With DFT (r2SCAN), we obtain for a Ga atom (bonded to 6 O; 3.92 Å from the defect) at an O vacancy (charge 0; the missing O was bonded to 3 In and 1 Ga; nearest metals In at 1.7 Å, In at 2.2 Å, Ga at 2.2 Å, In at 2.3 Å and Ga at 3.5 Å) in amorphous form of InGaZnO4 (remark: not checked against measurements; a learned potential made the glass; it may ionize in a larger cell; with the core hole its sign may differ) an initial-state Ga 1s binding energy relative to the average for gallium in the defect-free film of -0.17 eV and an initial-state Ga 1s core-level binding energy shift relative to the same atom in the defect-free structure of 0.28 eV.